Crystal  Space group  Case  Theory  Remark  Result  experiment
W3CsBr3Cl4  #146  -  an optimally tuned hybrid (PBE-based)  -  tuned share of exact exchange at short range 11.9 %; spread of the Wannier function that it's tuned on 5.74 Å²  -
V2O5  C2/m  temperature: 100  Boltzmann equation in r2SCAN+U  -  mean width of the phonons, as a share of their frequency, at 100 K by the Boltzmann equation in r2SCAN+U 2.67 %; share of the lattice thermal conductivity that is tunnelling between modes at 100 K by the Boltzmann equation in r2SCAN+U 4.21 %  -
Fe-Ga compound FeGa  #123  -  PBEsol  -  phonon-limited resistivity at 300 K along the best direction 45.94 μΩ cm; size of the mean spin polarisation of a current that phonons alone scatter 0.00 %; largest spin polarisation along any direction of a current that phonons alone scatter 0.00 %  -
koechlinite (MoBi2O6)  -  -  r²SCAN  -  density 8.08 g/cm³; energy above competing phases -18 meV/atom; cohesive energy 4.77 eV/atom  density = 8.26 g/cm³ (γ, koechlinite, pycnometry)
Ti(SeO3)2  Pa-3  -  r2SCAN+rVV10  -  formation energy -1.67 eV per atom  -
Li2RuSi3  P63/mmc  -  PBEsol  -  logarithmic mean energy of the phonons that couple 19.7 meV; London penetration depth without defects 65 nm; coherence length without defects 16 nm; spread of the superconducting gap over the Fermi surface 40 %; product of λ and the phonons' mean square energy 629 meV²  -
rubidium lithium bromide (Rb3LiBr4)  #12  -  HSE06  -  calculated least direct gap 4.88 eV  -
MoAs2Te2(01-13) surface  #156  -  r²SCAN  may be polar  surface energy 0.60 J/m²  -
strontium chromium vanadium oxide (Sr2CrVO6)  #225  -  HSE06, on the structure from r2SCAN+U, of the electrons alone, at long wavelengths  -  birefringence 0.000; refractive index 2.479  -
Ca2SiTeO7  #74  -  HSE06  -  formation energy -2.35 eV per atom  -
vanadium nickel boride (VNiB)  #62  -  Meep, on r2SCAN  -  wire-grid extinction ratio at 365 nm 31.4 dB; wire-grid transmittance at 365 nm 66 %  -
TiTa2O6  P42/mnm  -  r²SCAN  -  volume 11.6 Å³ per atom  -
silver niobium selenide (Ag3NbSe4)  #215  temperature: 900, bands: hse06, carriers: electrons, doping: 19  AMSET without the carriers' screening of phonons (r2SCAN's bands fitted to HSE06's, with spin-orbit coupling)  -  mobility of electrons at 900 K by AMSET 6 cm²/(V s); mobility of electrons at 900 K by AMSET along the second-best axis 6 cm²/(V s); share of polar phonons in the pure crystal's scattering of electrons at 900 K 64 %; rate at which polar phonons scatter electrons in the pure crystal at 900 K 104.5 per ps; mobility with 10¹⁹ electrons per cm³ at 900 K by AMSET 4 cm²/(V s); conductivity with 10¹⁹ electrons per cm³ at 900 K by AMSET 7 S/cm  -
tungsten molybdenum oxide (WMo2O6)  #162  -  r2SCANh  -  formation energy -2.08 eV per atom  -
InBiBaRbO6  #216  -  G₀W₀@r2SCAN  -  narrowing of the bands at the Fermi level by G0W0 from r2SCAN 7 %; occupied bandwidth by G0W0 from r2SCAN 6.48 eV; quasiparticle weight Z at the Fermi level by G0W0 from r2SCAN 0.44  -
AgInTe2 (silver indium telluride)  #33  -  r2SCAN+rVV10  -  density 5.93 g/cm³; energy above competing phases 6 meV/atom; cohesive energy 3.03 eV/atom  AgInTe2 (I-42d): cohesive energy = 2.68 eV per atom (mass spectrometry); AgInTe2 (chalcopyrite, I-42d): density = 6.12 g/cm³ (X-ray)